Crystal  Symmetry  Method  Remark  Lattice thermal conductivity along the c axis at 300 K [W/(m K)]
ordered CuIn0.5Al0.5S2  I-42m  DFT-PBEsol  doubtful  8.632